When Mo((CH3)3CN)2(N(CH3)2)2 adsorbed on Mo(110) precovered with 14.3 Al per nm² (in-plane cell area 1.75 nm²) is calculated with rev-vdW-DF2, the shortest interfacial Mo–Al bond, adsorbate Mo to surface Al is 2.63 angstrom, the shortest interfacial N–Al bond, adsorbate N to surface Al is 1.93 angstrom, the longest C-C bond length in the adsorbate is 1.55 angstrom, the maximum Mo-N bond length within the adsorbate is 2.32 angstrom and the maximum C-N bond length within the adsorbate is 1.51 angstrom.